DFT results

Within DFT-r2SCAN, the (112) surface of CoNiSi4 in P4/mmm (no spin) is found to have a γ_surf of 1.75 J/m².

Within an optimally tuned hybrid (PBE-based), SnGeO4 in I41md is found to have a tuned short-range Hartree–Fock exchange fraction of 25.0 % and a quadratic spread of the Wannier function used to tune the functional of 0.84 Å².